DFT results

* TiWGe₂Si₂(110) surface [#22], 6.2 Å thick layer: PBEsol mean distance to the nearest neighbour 2.499 Å, distance between the film's outermost nuclei 5.707 Å, shortest distance between two atoms 2.447 Å
* FeNiB₂(100) surface [#119], 7.4 Å thick layer: PBE mean distance to the nearest neighbour 1.927 Å, distance between the film's outermost nuclei 5.921 Å, shortest distance between two atoms 1.737 Å